Calculated properties

Compound, System, Method, Remark, C_Q (e²qQ/h) of ¹⁷O [MHz]
amorphous InGaZnO_x (In/Ga/Zn molar ratio 2/3/1), "O atom (bonded to 2 Ga and 1 Zn; 3.53 Å from the defect) at interstitial H (charge -1; as H on metal; nearest metals Ga at 1.7 Å, Zn at 1.8 Å, Ga at 2.7 Å, Ga at 3.1 Å and In at 3.2 Å)", LAK on r2SCAN geometries, such values missed their lab check; a learned potential made the glass; usually not the lowest form at this charge, 4.58